DFT results

Crystal; System; Theory; Remark; Initial-state In 1s core-level binding energy shift relative to the In average in the defect-free film [eV]; Defect-induced initial-state shift in the In 1s binding energy of the same atom [eV]
am-InGaZnO₄; "In atom (bonded to 7 O; to 6 O without the defect; 2.57 Å from the defect) at interstitial H (charge -1; as a hydroxyl; nearest metals In at 2.6 Å, Zn at 2.6 Å, Ga at 2.7 Å, In at 2.7 Å and In at 2.7 Å)"; r2SCAN; "not checked against measurements; a learned potential made the glass; metals trap two of the electrons, and in HSE06 such forms are almost never as stable as charge +1; without the cell's charged background, about 0.2 eV higher per unit of positive charge; with the core hole its sign may differ"; -0.18; -0.15